Calculated properties

crystal; symmetry; case; theory; result
Y₂O₆C₄; C2/m; -; r²SCAN+rVV10; volume per atom 13.1 Å³/atom
LuPo; Fm-3m; -; r²SCAN+rVV10; calculated E_g 0.00 eV
K3TaSe4; Pnma; -; r²SCAN+rVV10; "density 4.00 g/cc; energy relative to the most stable decomposition products -157 meV atom⁻¹; E_coh 4.06 eV/atom"
PdMg₂Ca; Cmcm; -; r2SCAN meta-GGA; ΔE_f -0.48 eV/atom
zinc blende BeTe; -; (110) facet; r2SCAN meta-GGA; valence band maximum below the vacuum level 5.49 eV
LaSbO3; I4mm; -; r²SCAN with independent particles and G0W0's gap, where absorption reaches 1 per μm; photon energy at α = 1 × 10⁴ cm⁻¹ 3.34 eV
ilmenite-type CdGeO₃; -; -; r2SCAN meta-GGA; "DOS effective mass of electrons m_de 0.23 mₑ; lightest principal electron mass 0.22 mₑ; maximum directional electron effective mass 0.24 mₑ; energy separation to the next conduction band at the CBM 4.30 eV; m*_DOS,h 11.23 mₑ; hole effective mass in the lightest direction 2.33 mₑ"
Sn₂O₃; R3m; -; r2SCAN meta-GGA; magnetic moment 0.00 μB per atom